First-principles data

Crystal, Case, Method, Remark, "E_seg,min (from a bulk Mo substitutional site, negative if bound) [eV]"
"grain-boundary Zn in bcc Mo, S3 (112)[1-10] symmetric tilt boundary", one solute atom per 0.73 nm², r2SCAN, this method missed its lab check, -0.20
Ru-segregated Mo(001)/TiN(001) coincidence interface, "one solute atom per 0.79 nm², matched at 8:9 surface cells, rotated by 45°, TiN strained by -0.7% and -0.7%", r2SCAN, "not checked against measurements; an idealized interface, with no sites tried inside the TiN", -2.03